r2SCAN meta-GGA predicts that a neutral Cu-on-Ag antisite (CuAg) in cubic Cu₄AgCa (F4̄3m, #216) (24 atoms per supercell) has a DOS within ~0.4 eV of E_F of 0.396 states/eV per atom. DFT-LDA gives orthorhombic Ti₃WO₈ (Immm, #71) a DOS within ~0.4 eV of E_F of 0.542 states/eV per atom and a largest local magnetic moment (spin contribution) of 0.001 Bohr magnetons. r2SCAN meta-GGA predicts that hexagonal Fe₃RuY₂ (P6₃/mmc, #194) has a DOS within ~0.4 eV of E_F of 0.759 states/eV per atom, a near-E_F spin polarization of -40.84 % and a largest local magnetic moment (spin contribution) of 2.528 Bohr magnetons. HSE06+D3(BJ) predicts that Nb2MoVS8 (P-6m2) has a DOS within ~0.4 eV of E_F of 0.157 states/eV per atom, a near-E_F spin polarization of -50.64 % and a largest local magnetic moment (spin contribution) of 1.078 Bohr magnetons. HSE12 predicts that a neutral La vacancy defect (VLa) in tetragonal SnRhIrLaP (P4/nmm, #129) (30 atoms per supercell) has a DOS within ~0.4 eV of E_F of 0.334 states/eV per atom. HSEsol gives rhombohedral Pd₆Ca₈Sr (R3̄, #148) a DOS within ~0.4 eV of E_F of 0.383 states/eV per atom. r2SCAN meta-GGA predicts that a F-for-O substitution (FO) in tetragonal Cu₂La₄O (I4/mmm, #139) (1-in-5 replacement) has a DOS within ~0.4 eV of E_F of 0.767 states/eV per atom. SOGGA11 gives a Bi-for-Mo substitution (BiMo) (site 2 of 2) in hexagonal Mo₃ZrS₈ (P6̄m2, #187) (1-in-9 replacement) a DOS within ~0.4 eV of E_F of 0.229 states/eV per atom. HSE06 hybrid DFT predicts that Pd3Cu7 (P-1) has a DOS within ~0.4 eV of E_F of 0.221 states/eV per atom. SOGGA11 predicts that rhombohedral RhPdSe₃ (R3̄, #148) has a DOS within ~0.4 eV of E_F of 0.569 states/eV per atom. HSE06 hybrid DFT predicts that triclinic Ir₆Ti₆Zr₅Y (P1̄, #2) (two widely spaced dopants) has a DOS within ~0.4 eV of E_F of 0.571 states/eV per atom. HSE06 hybrid DFT gives AgGaAl5 (P4/mmm) a DOS within ~0.4 eV of E_F of 0.341 states/eV per atom. HISS gives a Ga-for-Al substitution (GaAl) in hexagonal AlTa₂Hf₂C₃ (P6₃/mmc, #194) (Ga doping level: 25%) a DOS within ~0.4 eV of E_F of 0.207 states/eV per atom. r2SCAN meta-GGA predicts that monoclinic Y₆C₂N (C2/m, #12) has a DOS within ~0.4 eV of E_F of 0.692 states/eV per atom. r2SCAN meta-GGA predicts that neutral H at an interstitial site (Hᵢ) in rhombohedral In₄NAs₂Sb (R3m, #160) (32 atoms per supercell) has a DOS within ~0.4 eV of E_F of 0.122 states/eV per atom. HISS gives an O-for-N substitution (ON) in trigonal ZrScN (P3m1, #156) (1-in-9 replacement) a DOS within ~0.4 eV of E_F of 0.493 states/eV per atom. DFT (PBEsol) predicts that cubic BiAuTe (P2₁3, #198) has a DOS within ~0.4 eV of E_F of 0.407 states/eV per atom, a G_VRH of 13.95 GPa, an E_Hill of 39.31 GPa, a single-crystal elastic constant C11 of 88.48 GPa, a single-crystal elastic constant C12 of 63.37 GPa and a single-crystal elastic constant C44 of 14.97 GPa. HSE06 hybrid DFT predicts that cubic InPd₃ (Pm3̄m, #221) has a DOS within ~0.4 eV of E_F of 0.516 states/eV per atom. HSE06 hybrid DFT gives orthorhombic Nb₅Ge (Cmmm, #65) a DOS within ~0.4 eV of E_F of 0.640 states/eV per atom. BEEF-vdW predicts that rhombohedral In₄AgCu₃Zr₃HfMg₄ (R3m, #160) (remark: doubtful) has a DOS within ~0.4 eV of E_F of 0.544 states/eV per atom. HSE06 hybrid DFT gives a Sr-for-Hf substitution (SrHf) (4-fold site) in tetragonal Hf₃Ge₂ (P4/mbm, #127) (1-in-18 replacement) a DOS within ~0.4 eV of E_F of 0.464 states/eV per atom. HSE06 hybrid DFT predicts that a neutral Ca vacancy defect (VCa) (site 2 of 2) in rhombohedral BiCa₂Sb (R3m, #160) (32 atoms per supercell) has a DOS within ~0.4 eV of E_F of 0.189 states/eV per atom. DFT (PBEsol) gives monoclinic Cu₈Pt₃ (C2/m, #12) a DOS within ~0.4 eV of E_F of 0.386 states/eV per atom. optPBE-vdW gives a Sn-for-Si substitution (SnSi) in tetragonal RhScLaSi₂ (I4̄m2, #119) (1-in-10 replacement) a DOS within ~0.4 eV of E_F of 0.449 states/eV per atom.